DFT results

Ca$_{2}$BaO$_{3}$ (space group Immm, orthorhombic) was studied in DFT-PBEsol, where its bulk elastic modulus equals 96 GPa.
IrTi$_{6}$Sb (space group Pm$\bar{3}$, cubic) was studied in optB88-vdW, where its bulk elastic modulus equals 141 GPa.
Pb$_{2}$GeSi$_{7}$ (space group R3m, rhombohedral) was studied in DFT-PBEsol, where its bulk elastic modulus equals 66 GPa.
MnNbTe$_{4}$ (space group P2/m, monoclinic) was studied in rVV10, where its bulk elastic modulus equals 30 GPa.